First-principles data

CsKS (R-3m) | TASK (remark: doubtful) | hole mass (harmonic mean over directions) 3.790 m_e
Fr2NbSeBr5 (I4mm) | DFT-r2SCAN (remark: doubtful) | hole mass (harmonic mean over directions) 1.822 m_e
Cu2InAlTe2Se2 (P1) | DFT-r2SCAN | hole mass (harmonic mean over directions) 0.275 m_e
In3Al2GaP5Bi (Cm) | HSEsol | hole mass (harmonic mean over directions) 0.210 m_e | energy of mixing from In3Al3P5Bi and In3Ga3P5Bi in the Cm structure 1.748 meV/atom
NaGaPH (P3m1) | PBEsol+D3(BJ)+SOC (remark: doubtful) | hole mass (harmonic mean over directions) 0.311 m_e
GdMoN3 (Cmcm) | mBEEF (remark: doubtful) | hole mass (harmonic mean over directions) 0.755 m_e
Cs3TeO4H (P-43m) | DFT-PBEsol | hole mass (harmonic mean over directions) 0.669 m_e | shear modulus (Hill average) 9.54 GPa | Young's modulus (Hill average) 24.58 GPa | elastic constant C11 30.14 GPa | elastic constant C12 13.95 GPa
TlPS2Se2 (P1) | r²SCAN+SOC (remark: doubtful) | hole mass (harmonic mean over directions) 0.690 m_e
Sr2GaNbO6 (I4/m) | EV93 (remark: doubtful) | hole mass (harmonic mean over directions) 1.530 m_e
MgZnSe2 (Pmn2_1) | LAK (remark: doubtful) | hole mass (harmonic mean over directions) 0.712 m_e
Fr2Na3I5 (C2/m) | HLE17 (remark: doubtful) | hole mass (harmonic mean over directions) 1.517 m_e
Ag2HgSnS4 (I-42m) | r²SCAN+D3(BJ)-ATM | hole mass (harmonic mean over directions) 0.181 m_e
Ga2AlPAs2 (P3m1) | mTASK | hole mass (harmonic mean over directions) 0.203 m_e
Cs2Mg2AsSb (P4mm) | DFT-PBEsol | hole mass (harmonic mean over directions) 0.542 m_e | shear modulus (Hill average) 14.27 GPa | Young's modulus (Hill average) 34.61 GPa | elastic constant C11 51.93 GPa | elastic constant C12 6.50 GPa
Sn3GeSe8 (P2/m) | r²SCAN+rVV10 (remark: doubtful) | hole mass (harmonic mean over directions) 0.429 m_e
LiHfPtGa (F-43m) | r²SCAN+rVV10 | hole mass (harmonic mean over directions) 0.565 m_e
Ca4Mg2Sb3As (Cm) | LAK | hole mass (harmonic mean over directions) 0.414 m_e
CsK2AgO2 (I4/mmm) | DFT-PBEsol | hole mass (harmonic mean over directions) 2.247 m_e | shear modulus (Hill average) 10.78 GPa | Young's modulus (Hill average) 29.09 GPa | elastic constant C11 55.25 GPa | elastic constant C12 12.56 GPa
Ba2YK5S6 (C2/m) | DFT-r2SCAN | hole mass (harmonic mean over directions) 2.222 m_e | shear modulus (Hill average) 6.61 GPa | Young's modulus (Hill average) 17.64 GPa | Poisson's ratio (Hill average) 0.334 | longitudinal speed of sound in a polycrystal 3.202 km/s
zinc fluorotitanate (ZnTiF6) (Fm-3m) | DFT-r2SCAN (remark: doubtful) | hole mass (harmonic mean over directions) 1.227 m_e
Ra2SrHf2O7 (I4/mmm) | rev-vdW-DF2 (remark: doubtful) | hole mass (harmonic mean over directions) 1.624 m_e
Lu2In2GaN5 (R-3m) | TASK | hole mass (harmonic mean over directions) 0.685 m_e
Ra2ZnTeO6 (Fm-3m) | DFT-PBEsol (remark: doubtful) | hole mass (harmonic mean over directions) 1.545 m_e
CsRb2TaTe4 (I-42m) | DFT-r2SCAN | hole mass (harmonic mean over directions) 0.899 m_e